Simulation summary

r2SCAN gives tetragonal Co2RhGa4 (space group I4/mmm) an energy of formation of -0.30 eV/atom. r2SCAN predicts that hexagonal BaFe4O7 (space group P6_3/m) has a theoretical least direct gap of 1.44 eV. r2SCAN gives the (20-25) face of rhombohedral Sr2NiPd3 (space group R-3m) (ISPIN = 1) a work function of 2.81 eV. r2SCAN gives Li3SrCuS3 (space group R3m) an energy of formation of -1.49 eV/atom. r2SCAN gives monoclinic Rb2NiSe3 (space group P2_1/m) a net moment of 0.00 μB/atom. r²SCAN+rVV10 gives tetragonal CrTeI (space group I4_1md) a bulk modulus of 32 GPa. r²SCAN+rVV10 gives TiSnWO7 (space group P21/c) an energy of formation of -2.48 eV/atom. r2SCAN predicts that orthorhombic TiMoAl6 (space group Cmmm) has a density of 4.19 g/cm³, a cohesive energy of 4.39 eV/atom and a states at Fermi level of 0.216 per eV per atom.